First-principles data

According to HLE16, orthorhombic HBiSe2O6 [Cmc21] has a calculated Eg of 3.9 eV.